compound & case & method & generalised configuration coordinate offset ΔQ between the 0 and -1 charge states [amu^½ Å] & ΔR$_{max}$ between charge states 0 and -1 [Å] \\
\hline
m-HfO$_2$ & Al–vacancy complex (Al$_{Hf}$–V$_{O}$), 3-fold Hf-coordinated O site, mean distance 2.08 Å, total magnetic moment 1 μB for q = 0 and 0 μB for q = -1, metastable configuration for q = -1 & HSE & 3.22 & 0.21 \\